First-principles data

According to PBEsol, Ba2TlTeO6 (Fm-3m, No. 225) has a calculated E_gap of 0.00 eV.
According to PBE, Ga2IrMg (P4_2/mnm, No. 136) has a calculated E_gap of 0.00 eV.
At the HSE06 level, CaLi4N3H3 (Imm2, No. 44) shows a calculated E_gap of 3.71 eV.
According to HSE06, LiNO2 (Imm2, No. 44) has a calculated E_gap of 4.00 eV.
At the HSE06 level, BiPb3LiO5 (Cm, No. 8) shows a calculated E_gap of 2.86 eV.
According to HSE06, TlBO3 (R-3c, No. 167) has a calculated E_gap of 2.30 eV.
At the HSE06 level, ThC2N4 (I4/mcm, No. 140) shows a calculated E_gap of 2.81 eV.
According to HSE06, TcP3 (Pnma, No. 62) has a calculated E_gap of 0.94 eV.
According to r2SCAN, RhBO3 (C2/c, No. 15) has a calculated E_gap of 1.20 eV.
At the GW (G0W0 from r2SCAN) level, IrGa3SeS2 (Cm, No. 8) (start: r²SCAN) shows a calculated E_gap of 2.41 eV.
At the r2SCAN level, NaAlC2O6 (R-3, No. 148) shows a calculated E_gap of 5.50 eV.
According to DD-RSH-CAM with spin-orbit coupling, BiAgLi2Se3 (Cc, No. 9) has a calculated E_gap of 2.36 eV.
According to r2SCAN+rVV10, CsPO2S (P-1) has a calculated E_gap of 4.78 eV.
At the DD-r2SCANH with spin-orbit coupling level, ThCs2Cl6 (P-3m1, No. 164) shows a calculated E_gap of 8.13 eV.
At the HSE06 level, Na2PtI6 (Fm-3m) shows a calculated E_gap of 0.98 eV.
According to r2SCAN, Mg2NaKF6 (Amm2, No. 38) has a calculated E_gap of 7.67 eV.
At the DD-r2SCANH with spin-orbit coupling level, InPb2AgS4 (C2/m, No. 12) shows a calculated E_gap of 1.24 eV.
According to HSE06, Sn2Cs3Br9 (P-3m1, No. 164) has a calculated E_gap of 0.87 eV.
At the optB86b-vdW level, Bi4Te2S (R-3m) shows a calculated E_gap of 0.00 eV.
According to r2SCAN+rVV10, InSb2Se4Cl (C2/m, No. 12) has a calculated E_gap of 1.23 eV.
At the G0W0 with spin-orbit coupling level, potassium bromate (R3m, No. 160) shows a calculated E_gap of 6.46 eV.
According to r2SCAN+rVV10, Al2KAs2 (R-3m, No. 166) has a calculated E_gap of 0.00 eV.
At the HSE06 level, SnBaS2 (P2_1/c, No. 14) shows a calculated E_gap of 2.33 eV. Measurements on it find a band gap of 2.4 eV (monoclinic).
At the r2SCAN level, Cu5LaP3 (Cmcm, No. 63) shows a calculated E_gap of 0.00 eV.